First-principles data

Ni(CH3N(CH2)CH2CH2N(CH3)CH3) on the Al-terminated NiAl(100) surface; rev-vdW-DF2; shortest bond from adsorbate Ni to surface Al: 2.33 Å; shortest bond from adsorbate Ni to surface Ni: 2.69 Å; shortest bond from adsorbate C to surface Al: 2.05 Å; shortest bond from adsorbate N to surface Al: 2.15 Å; longest C-N bond length within the adsorbate: 1.53 Å; C-C bond length within the adsorbate: 1.53 Å